Simulation summary

Compound, Space group, System, Theory, Remark, Result
tetragonal AGS, -, "neutral gallium monovacancy (V_{Ga}), Ga-rich", DFT (r2SCAN), -, formation energy 4.84 eV
Ba₄Sb₆O₁₉, "I23, cubic", "antimony-site molybdenum (Mo_{Sb}), in the growth that favours it most", r2SCAN with HSE06 band edges, -, formation energy with Fermi level at valence band top (charge +1) 0.10 eV; formation energy with Fermi level at valence band top (charge 0) 1.75 eV; formation energy with Fermi level at valence band top (charge -1) 4.81 eV
Zr2Pt2GaBi, I-42d, "(112) surface, ending in Zr over Zr and Pt, from the bulk band edges", hybrid DFT (HSE06), -, electron affinity 2.44 eV
rhombohedral lithium metatantalate, -, "vacancy-mediated oxygen self-diffusion, +2 charge state", CCSD(T) embedded in RPA+, not checked against measurements, "migration barrier (one hop, over the second shortest distance, 2.79 Å) 1.24 eV"
α-magnesium diphosphate, "P2₁/c, monoclinic", "(010) facet, outermost layer Mg, subsurface Mg and 2 O", DFT (r2SCAN), -, outer atoms move out from slab middle (Mg) -0.31 Å
BSeF, Pm, -, r2SCAN+rVV10, -, calculated layer band gap 3.83 eV
rhombohedral perovskite lanthanum aluminum oxide, -, vacancy-nitrogen pair (V_{O}–N_{O}), hybrid DFT (HSE06), N_O–v_O(+6) may not be converged, net spin moment (charge +6) 1 μB
MgHgCd2S4, I-42m, Cd on Mg's site, hybrid DFT (HSE06), -, transition level above valence band (+2/0) 0.18 eV; transition level below conduction band (+2/0) 2.03 eV
copper hydroxide fluoride, "P2₁/c, monoclinic", "(010) facet, outermost layer OH, subsurface CuF, from the bulk band edges", r2SCAN+rVV10, -, ionization potential 6.42 eV
HoPdAs, "Pnma, orthorhombic", "(100) facet, outermost layer Ho, subsurface Pd", DFT (r2SCAN), -, outer atoms move out from slab middle (Ho) -0.23 Å
rock-salt YN, Fm-3m, "(210) surface, ending in YN over YN", DFT (r2SCAN), -, surface energy 1.72 J/m²
BaSn, "Cmcm, orthorhombic", "neutral tin monovacancy (V_{Sn}), Sn-rich", DFT (r2SCAN), -, formation energy 1.93 eV